Simulation summary

crystal  symmetry  case  theory  remark  result
bixbyite diindium trioxide  Ia-3, no. 206  Au at an interstitial site (Au_i), most stable configuration on the diffusion path  r²SCAN  not checked against measurements  relaxation volume (charge +3, Fermi level at the valence band top) 20.6 Å³; relaxation volume (charge +3, Fermi level at the conduction band bottom) 36.8 Å³
elemental silicon-I  -  Ti at an interstitial site (Ti_i), lowest-energy configuration for each charge state  HSE06  -  relaxation volume (charge +1, Fermi level at the valence band top) 8.8 Å³; relaxation volume (charge +1, Fermi level at the conduction band bottom) 6.0 Å³; slope of the formation energy with tensile biaxial strain in the (001) plane (charge +1, Fermi level at the valence band top) -68 meV/%; slope of the formation energy with tensile strain under uniaxial stress along [110] (charge +1, Fermi level at the valence band top) -32 meV/%
4H-carborundum  -  H at an interstitial site next to N at an interstitial site (H_i–N_i), lowest-energy configuration for each charge state  HSE06  not checked against measurements  relaxation volume (charge 0) 12.5 Å³; slope of the formation energy with tensile biaxial strain in the (001) plane (charge 0) -373 meV/%; slope of the formation energy with tensile strain under uniaxial stress along [100] (charge 0, minimum over orientations) -206 meV/%; slope of the formation energy with tensile strain under uniaxial stress along [100] (charge 0, maximum over orientations) -31 meV/%
MnP-type NiSi  Pnma  interstitial F, in the lowest form on its migration path  RPBE  a rival form or path lies close; not checked against measurements  relaxation volume 17.2 Å³
monoclinic zirconium(IV) oxide  P2_1/c, no. 14  Ru atom occupying a Zr lattice site (Ru_Zr), lowest-energy configuration for each charge state  DD-r2SCAN  not checked against measurements  relaxation volume (charge +1, Fermi level at the valence band top) -2.8 Å³; relaxation volume (charge +1, Fermi level at the conduction band bottom) -2.5 Å³
HfO2 (hafnium(IV) oxide)  Pca2_1, no. 29  Al atom occupying a Hf lattice site next to H at an interstitial site (Al_Hf–H_i), lowest-energy configuration for each charge state  DD-r2SCAN  not checked against measurements  relaxation volume (charge 0) -1.1 Å³; slope of the formation energy with tensile biaxial strain in the (001) plane (charge 0) 42 meV/%; slope of the formation energy with tensile strain under uniaxial stress along [100] (charge 0) -55 meV/%
ZrSi (zirconium monosilicide)  Cmcm, no. 63  off-center Cl on Si's site  r²SCAN  -  relaxation volume (192-site supercell) 7.2 Å³; distance from the defect atom to the nearest Zr atom 2.36 Å; displacement of the Cl defect atom from the center of its site 0.69 Å; Bader charge of the Cl defect atom -1.01 e
wurtzite aluminium nitride  P6_3mc, no. 186  Y atom occupying an Al lattice site next to an Al vacancy (Y_Al–V_Al), lowest-energy configuration for each charge state  r²SCAN  not checked against measurements  relaxation volume (charge -3, Fermi level at the valence band top) 17.0 Å³; relaxation volume (charge -3, Fermi level at the conduction band bottom) -3.3 Å³; slope of the formation energy with tensile biaxial strain in the (001) plane (charge -3, Fermi level at the valence band top) -891 meV/%; slope of the formation energy with tensile strain under uniaxial stress along [100] (charge -3, Fermi level at the valence band top, minimum over orientations) -334 meV/%; slope of the formation energy with tensile strain under uniaxial stress along [100] (charge -3, Fermi level at the valence band top, maximum over orientations) -310 meV/%
hcp Ru  P63/mmc  Mo on Ru's site next to a vacancy of Ru, in the lowest form on its migration path  RPBE  a rival form or path lies close; the same calculation in PBEsol missed its lab check  relaxation volume -2.3 Å³
fcc nickel  -  Cr at a substitutional site (Cr_Ni)  PBEsol  the same calculation in RPBE missed its lab check  relaxation volume 0.4 Å³; slope of the formation energy with tensile biaxial strain in the (111) plane -8 meV/%; slope of the formation energy with tensile strain under uniaxial stress along [100] -1 meV/%
C  Fd-3m  interstitial O, in the lowest form on its migration path  HSE06  the same calculation in r2SCAN missed its lab check  relaxation volume (charge 0) 9.6 Å³
bcc elemental iron  Im-3m, no. 229  Sb at a substitutional site (Sb_Fe)  RPBE  this method missed its lab check  relaxation volume 11.7 Å³; slope of the formation energy with tensile biaxial strain in the (110) plane -143 meV/%; slope of the formation energy with tensile strain under uniaxial stress along [100] -38 meV/%
alpha-Al2O3  R-3c  Mg on Al's site next to a vacancy of O, in its lowest form at each charge  r²SCAN  not checked against measurements  relaxation volume (charge -1, Fermi level at the valence band top) 2.9 Å³; relaxation volume (charge -1, Fermi level at the conduction band bottom) -5.0 Å³; slope of the formation energy with tensile biaxial strain in the (001) plane (charge -1, Fermi level at the valence band top) -164 meV/%; slope of the formation energy with tensile strain under uniaxial stress along [100] (charge -1, Fermi level at the valence band top, minimum over orientations) -67 meV/%; slope of the formation energy with tensile strain under uniaxial stress along [100] (charge -1, Fermi level at the valence band top, maximum over orientations) -51 meV/%
tetragonal rutile tin(IV) oxide  -  Si atom occupying a Sn lattice site next to a Sn vacancy (Si_Sn–V_Sn), most stable configuration on the diffusion path  PBEsol  a rival form or path lies close; not checked against measurements  relaxation volume (charge -4, Fermi level at the valence band top) -4.0 Å³; relaxation volume (charge -4, Fermi level at the conduction band bottom) -38.4 Å³
wurtzite gallium mononitride  P6_3mc, no. 186  O atom occupying a N lattice site next to a Ga vacancy (O_N–V_Ga), lowest-energy configuration for each charge state  HSE06  the spin is unsure; not checked against measurements  relaxation volume (charge 0) 2.6 Å³; slope of the formation energy with tensile biaxial strain in the (001) plane (charge 0) -62 meV/%; slope of the formation energy with tensile strain under uniaxial stress along [100] (charge 0, minimum over orientations) -32 meV/%; slope of the formation energy with tensile strain under uniaxial stress along [100] (charge 0, maximum over orientations) 0 meV/%
tetragonal moly disilicide  -  Mg atom occupying a Mo lattice site (Mg_Mo)  RPBE  not checked against measurements  relaxation volume 6.4 Å³; slope of the formation energy with tensile biaxial strain in the (001) plane -140 meV/%; slope of the formation energy with tensile strain under uniaxial stress along [100] -53 meV/%